First-principles data

* (100)-oriented Ni$_{2}$LaGe$_{2}$ surface in #139, slab thickness = 8.3 Å: DFT (PBEsol) avg. NN distance r$_{NN}$ 2.448 angstrom, slab thickness d between the centres of the outermost atoms 6.608 angstrom, shortest interatomic distance 2.317 angstrom
* Ga$_{2}$InSc$_{3}$N$_{6}$ in #8, Hg$_{\mathrm{In}}$, 1 out of 4: r2SCAN meta-GGA (remark: doubtful: it includes the strain energy of another functional's geometry) substitution energy 3.67 eV
* ordered W$_{0.25}$Mo$_{0.75}$S$_{2}$ in #25, neutral V$_{\mathrm{S}}$ (site 1 of 4), 24-atom simulation cell: r2SCAN+D3(BJ) computed width of the largest electronic gap close to E$_{F}$ 0.455 eV, computed E$_{gap}$ (HOMO-LUMO) 0.455 eV
* ZrMo2O8 in P-3m1: PBE+D3(BJ) (remark: doubtful) m$_{h}$* (harmonic average over directions) 3.171 m₀
* AlRu$_{3}$YSi in #187, neutral Al$_{\mathrm{Y}}$, 36-atom simulation cell, with respect to the elemental phases: DFT (PBE) (remark: doubtful: it includes the strain energy of another functional's geometry) E$_{f}$ 2.86 eV
* Sc$_{2}$S$_{3}$ in #70, Mg$_{\mathrm{Sc}}$ (site 2 of 2), 1 out of 16: DFT (PBEsol) unit-cell parameter a 7.308 angstrom, b 10.29 angstrom, lattice parameter c 21.81 angstrom, mean distance between the dopant and its 6 nearest neighbours 2.581 angstrom, relative change in volume per atom -0.275 %
* NiTeSe in P3m1, (11-20) surface, 3.7 Å film: DFT-LDA E$_{vac}$ − E$_{VBM}$ 4.60 eV
* ZrHf$_{2}$Se$_{6}$ in #12: PBE+D3(BJ) unit-cell parameter a 13.74 angstrom, b 3.729 angstrom, lattice parameter c 8.858 angstrom, density 6.997 g/cm^3, avg. NN distance r$_{NN}$ 2.670 angstrom, cell angle beta (conventional cell) 105.3 °
* SnO in #31, 2D slab, 4-layer stack: PBE+D3(BJ) cleavage energy 0.42 J/m2
* MoNb$_{3}$N$_{4}$ in #25, neutral V$_{\mathrm{Nb}}$ (site 3 of 3), 32-atom simulation cell: DFT (PBEsol) mean outward displacement of first-shell atoms from the defect site 0.081 angstrom, maximum host-atom displacement 0.089 angstrom
* (0001)-oriented Te surface in #152, slab thickness = 11.9 Å: r2SCAN+D3(BJ) (remark: doubtful: it includes the strain energy of another functional's geometry) surface formation energy 0.60 J/m2
* Zn3S2Se in P3m1: HSE06 hybrid DFT computed minimum direct band gap 2.807 eV
* (100)-oriented Te$_{5}$Se surface in #5, slab thickness = 17.6 Å: HSE06 hybrid DFT electron affinity 4.43 eV
* In2GaAl2As5 in Cm, Se substituting for As (next to 1 Al and 3 In), 1 in 15: revPBE computed width of the largest electronic gap close to E$_{F}$ 0.270 eV, computed E$_{gap}$ (HOMO-LUMO) 0.000 eV
* ordered Ga$_{0.6}$Al$_{0.4}$As$_{0.8}$Sb$_{0.2}$ in #44: PBE0 computed VBM–CBM gap 1.79 eV
* GaAs, (10$\bar{1}$0)-oriented film, ≈10 Å thick, As → N substitution at the outermost As sites: DFT-LDA E$_{vac}$ − E$_{VBM}$ 4.99 eV